Relaxed structures from a DFT study of a Ge dangling bond (backed by three Ge) near the interface of SiO2 on Ge(001)

They can include metastable forms and reference structures, such as a clean host or a free molecule. Learned potentials proposed many of the starting structures, and made any amorphous part.

A reaction's end (Ge96H6NO71Si30, net moment 1 μB), relaxed in HSE06:
204
Lattice="11.3532 0 0 0 11.3532 0 -0.0758 -0.4005 28.642" pbc="T T T"
O 0.004 5.702 0.376
O 5.661 11.222 0.382
Ge 9.848 10.117 0.645
Ge 6.97 6.869 0.803
Ge 10.301 4.389 0.904
Ge 3.674 3.696 1.044
Ge 4.533 10.047 1.05
Ge 6.717 1.114 1.056
Ge 2.029 1.853 1.095
Ge 1.161 6.798 1.137
Ge 8.462 5.476 2.17
Ge 11.2 8.583 2.155
Ge 0.088 2.745 2.3
Ge 5.688 8.341 2.313
Ge 8.467 11.281 2.28
Ge 5.488 2.734 2.367
Ge 2.738 5.475 2.423
Ge 2.881 11.299 2.365
Ge 9.85 7.029 3.591
Ge 1.36 9.849 3.646
Ge 9.928 1.338 3.66
Ge 7.054 4.119 3.664
Ge 4.224 6.946 3.706
Ge 7.128 9.779 3.722
Ge 4.25 1.275 3.881
Ge 1.355 4.123 3.882
Ge 8.483 2.721 5.091
Ge 5.663 5.544 5.115
Ge 11.253 5.623 5.113
Ge 2.775 8.397 5.067
Ge 8.507 8.366 5.141
Ge 11.32 11.252 5.101
Ge 2.803 2.698 5.244
Ge 5.7 11.183 5.175
Ge 9.865 4.171 6.531
Ge 1.371 6.999 6.533
Ge 7.064 6.962 6.548
Ge 4.208 9.781 6.531
Ge 9.924 9.809 6.539
Ge 1.357 1.28 6.587
Ge 7.105 1.291 6.555
Ge 4.253 4.144 6.578
Ge 11.293 2.74 7.945
Ge 2.796 5.565 7.948
Ge 5.63 8.366 7.948
Ge 5.658 2.698 7.969
Ge 8.46 5.551 7.982
Ge 11.321 8.397 7.978
Ge 2.785 11.195 7.956
Ge 8.499 11.212 7.962
Ge 4.209 1.266 9.36
Ge 9.904 1.3 9.363
Ge 1.38 4.137 9.374
Ge 7.059 4.125 9.402
Ge 4.221 6.964 9.382
Ge 9.891 6.971 9.401
Ge 1.378 9.809 9.411
Ge 7.053 9.788 9.366
Ge 11.303 -0.101 10.798
Ge 2.782 2.675 10.772
Ge 8.476 2.676 10.781
Ge 5.62 5.532 10.8
Ge 11.309 5.535 10.807
Ge 2.807 8.38 10.79
Ge 8.458 8.387 10.816
Ge 5.605 11.181 10.773
Ge 7.049 1.226 12.16
Ge 4.219 4.067 12.188
Ge 9.903 4.067 12.204
Ge 1.418 6.953 12.198
Ge 7.02 6.973 12.235
Ge 4.194 9.789 12.248
Ge 9.883 9.851 12.225
Ge 1.361 1.293 12.25
Ge 8.447 5.485 13.543
Ge 5.656 2.619 13.576
Ge 2.789 5.46 13.586
Ge 0.007 8.43 13.572
Ge 8.37 -0.172 13.671
Ge 2.783 -0.133 13.664
Ge 11.257 2.64 13.692
Ge 5.563 8.363 13.691
Ge 9.907 6.957 14.829
Ge 7.054 4.057 14.969
Ge 4.209 1.278 15.053
Ge 9.699 1.32 15.114
Ge 1.309 4.13 15.057
Ge 4.148 6.885 15.067
Ge 1.225 9.99 15.12
Ge 6.964 9.759 15.152
Ge 0.284 6.028 16.242
Ge 3.038 2.984 16.318
Ge 5.486 5.276 16.317
Ge 8.681 8.434 16.277
Ge 8.71 3.083 16.437
Ge 5.522 -0.152 16.535
Ge 10.815 11.023 16.488
H 9.826 4.111 16.601
Ge 2.396 7.249 16.709
N 2.044 9.162 16.748
O 9.972 9.507 16.808
O 4.181 4.217 16.883
H 2.908 9.654 17.014
O 6.581 0.918 17.45
H 1.392 9.35 17.511
O 6.457 5.666 17.767
O 10.766 5.931 17.8
O 8.264 7.635 17.785
O 4.543 10.347 17.81
O 2.444 2.322 17.863
O 8.31 2.695 18.124
H 2.87 6.981 18.138
O 11.232 -0.016 18.195
O 5.71 8.063 18.169
Si 6.941 7.042 18.47
Si 7.005 1.91 18.651
O 1.212 4.456 18.786
O 5.829 2.934 19.025
Si 5.158 9.352 18.953
Si 2.217 3.257 19.157
Si 0.085 5.526 19.206
O 8.929 10.544 19.362
Si 10.529 10.727 19.53
O 3.552 3.983 19.661
O 6.367 10.029 19.743
O 0.747 6.845 19.884
O 11.102 9.253 19.862
O 7.301 1.096 20.007
O 4.035 8.856 19.982
O 7.278 6.966 20.072
Si 5.042 3.731 20.163
O 10.361 4.855 20.174
Si 7.619 10.891 20.235
O 1.671 2.371 20.393
O 5.61 5.184 20.488
O 10.839 0.365 20.763
Si 0.479 8.167 20.779
Si 6.883 5.847 21.187
O 9.525 2.589 21.273
O 8.051 4.755 21.338
O 1.852 8.845 21.303
Si 9.551 4.199 21.392
Si 3.391 8.376 21.379
O 3.365 6.754 21.511
O 5.042 2.957 21.581
O 7.852 10.603 21.796
Si 10.438 1.413 21.917
Si 1.626 2.874 21.935
O 1.681 4.519 21.865
O 11.043 7.695 22.114
Si 2.658 5.672 22.504
O 0.36 2.136 22.582
O 4.18 9.083 22.598
O 6.478 6.367 22.674
O 10.3 4.578 22.776
O 2.863 2.418 22.851
Si 4.235 3.261 22.952
O 9.68 0.608 23.093
Si 8.182 0.025 23.177
O 3.857 4.824 23.196
O 7.191 1.279 23.393
O 1.739 6.566 23.488
O 4.873 0.141 23.568
Si 0.35 7.41 23.578
Si 4.348 10.01 23.92
Si 5.819 1.265 24.237
O 5.128 2.717 24.156
Si 9.907 5.152 24.228
O 8.323 5.348 24.171
Si 7.046 6.304 24.204
O 0.626 8.842 24.252
O 7.958 10.339 24.381
O 10.666 6.556 24.459
O 7.507 7.792 24.581
O 2.898 10.196 24.583
O 5.475 9.383 24.906
Si 7.072 9.23 25.15
Si 1.636 9.513 25.306
O 6.12 5.707 25.41
O 10.233 4.152 25.452
O 6.119 1.002 25.807
O 8.316 2.442 26.077
O 2.232 8.343 26.246
O 0.811 10.592 26.19
Si 9.209 3.685 26.62
H 9.652 7.976 26.613
O 7.487 9.289 26.718
Si 6.898 2.048 26.771
Si 6.537 4.964 26.814
O 6.02 3.425 26.86
O 8.165 4.903 26.951
Si 8.656 8.523 27.559
Si 2.46 8.368 27.84
Si 0.822 10.872 27.792
O 9.944 3.238 27.972
O 1.68 0.856 28.069
O 5.95 5.734 28.118
O 7.233 1.457 28.214
H 3.948 3.649 28.248
O 3.961 8.809 28.21
O 2.077 6.928 28.414
O 10.751 -0.329 28.529
O 8.078 7.394 28.533
O 1.481 9.526 28.463
